Computed values

With hybrid DFT (HSE06), we obtain for the (110) face of cubic Rb3Bi (9.5 Å thick layer) a conduction band minimum below the vacuum level of 2.6 eV. With r2SCAN+D3(BJ)-ATM, we obtain for the (100) surface of TaIrO4 [C2/m] (11.9 Å film) a conduction band minimum below the vacuum level of 5.4 eV. Calculations on the (100) face of α-cristobalite GeO2 (12.5 Å thick layer) with DFT (r2SCAN) yield a conduction band minimum below the vacuum level of 4.6 eV. With DFT (PBEsol), we obtain for the (010) face of indium fluoride In2F3 [C2/m] (4.3 Å thick layer) a conduction band minimum below the vacuum level of 3.7 eV.